PBEsol + transition-state theory with r²SCAN vibrations predicts that palladium monosilicide (PdSi) [Pnma, No. 62] (stoichiometric compound) (remark: the same calculation in r2SCAN missed its lab check on diffusion in compounds; a lower path may exist) has an activation energy for net-transport (not tracer) diffusion of Pd along the b axis at 300 °C of 2.53 eV, a log10 D_Pd (cm²/s) at 100 °C, ∥ b, net transport, not tracer of -35.8, a log10 D_Pd (cm²/s) at 300 °C, ∥ b, net transport, not tracer of -23.9 and a log10 D_Pd (cm²/s) at 400 °C, ∥ b, net transport, not tracer of -20.6. RPBE + transition-state theory with r²SCAN vibrations predicts that Pd2Si [P-62m] (0.2 at.% excess Si) (remark: the same calculation in r2SCAN missed its lab check on diffusion in compounds; the crystal distorts easily, so it may depend on the cell; a lower path may exist) has a local Arrhenius slope −kB ∂ln D/∂(1/T) at 300 °C for net-transport, non-tracer D of Pd along c of 1.30 eV.